Calculated properties

Q: What does r²SCAN give for Cd1 O8 Sn2 Zn3 [Pm]?
A: The calculated largest energy gap near the Fermi level is 1.336 eV and the calculated highest occupied to lowest unoccupied eigenvalue gap is 1.336 eV.

Task: estimate the r2SCAN+rVV10 result for the Mg1 O1(001) surface (t_film = 8.5 Å) (remark: doubtful: it includes the strain energy of another functional's geometry).
Answer: specific surface energy 1.3 J/m2
In experiments on it, the surface energy is 1.15 J/m² (single crystal, (001) face, 298 K, in air, cleavage).

Q: What does LDA give for ThSiO4 [I41/amd]?
A: The directional harmonic mean hole mass ⟨1/m_h*⟩⁻¹ is 1.217 m_0.

Q: What does PBE give for an In substitutional on Si in wurtzite SiGe [P6_3mc] (substitution level 1/18) (remark: doubtful: it includes the strain energy of another functional's geometry)?
A: The energy of substitution is 0.8 eV.